Task: estimate the r²SCAN result for orthorhombic B4Nb2Sc(0 1 0) (Immm, #71) (6.7 Å film).
Answer: work function φ 4.24 eV

Task: estimate the PBEsol result for orthorhombic FeLa2RuSi4(0 1 0) (Amm2, #38) (8.4 Å film).
Answer: work function φ 3.78 eV

Task: estimate the r²SCAN result for tetragonal Mg5Sc3(1 0 0) (I4/mmm, #139) (5.0 Å film).
Answer: work function φ 3.49 eV

Task: estimate the HSE06 result for a (010) thin film of AlCu (about 8 Å thick (on the ordered crystal's own axes), with In for the outermost Al).
Answer: work function φ 4.25 eV

Q: What does r²SCAN+SOC give for cubic CuIrPdTi(1 1 0) (F-43m, #216) (4.3 Å film) (remark: doubtful: the cells may differ in a second way, such as a distortion that only some of them made, so their differences needn't come from the stated change)?
A: The work function φ is 4.56 eV.

Q: What does r²SCAN give for the (010) surface of YNbN2 (Pnma) (4.9 Å film)?
A: The work function φ is 3.37 eV.

Q: What does r²SCAN give for cubic Co4GaSe8(0 0 1) (F-43m, #216) (5.0 Å film)?
A: The work function φ is 5.22 eV.

Q: What does r²SCAN give for tetragonal Al2Ni2Sc(1 0 0) (P4/nmm, #129) (7.6 Å film)?
A: The work function φ is 4.21 eV.

Q: What does HSE06 give for tetragonal Cu2InLu2(1 0 0) (P4/mbm, #127) (3.6 Å film)?
A: The work function φ is 3.18 eV.

Q: What does PBEsol give for tetragonal BPSi2(1 1 0) (I-42d, #122) (15.8 Å film)?
A: The work function φ is 4.80 eV.

Q: What does HSE06 give for hexagonal CuInLa(10-10) (P-62m, #189) (6.4 Å film)?
A: The work function φ is 2.64 eV.

Q: What does HSE12 give for tetragonal CoLaNiP2(1 0 0) (I-4m2, #119) (7.6 Å film) (remark: doubtful)?
A: The work function φ is 4.01 eV.

Task: estimate the HSE06 result for orthorhombic As3BiPd4(0 1 0) (Imm2, #44) (18.0 Å film).
Answer: work function φ 5.10 eV

Task: estimate the mBEEF result for rhombohedral CGe5Si4(11-20) (R3m, #160) (5.7 Å film).
Answer: work function φ 4.82 eV

Task: estimate the HSE06 result for tetragonal CaY2Zn2(1 0 0) (P4/mbm, #127) (12.3 Å film).
Answer: work function φ 3.43 eV

Q: What does HISS give for a (100) thin film of Ir3W (about 9 Å thick ({0001} on the underlying hexagonal axes), with Ni for the outermost Ir)?
A: The work function φ is 4.90 eV.